Calculated properties

| compound | symmetry | method | result |
|---|---|---|---|
| LaNiGa3 | I4mm | HSE | formation energy -0.7 eV atom⁻¹ |
| Pt8Ga | I4/mmm | PET-OMat-S (machine-learned potential) | VRH shear modulus G 45.38 GPa; polycrystalline Young's modulus (Hill) 127.7 GPa; elastic stiffness c11 306.7 GPa; elastic stiffness c12 167.8 GPa; elastic stiffness c13 212.6 GPa; elastic stiffness c33 257.0 GPa |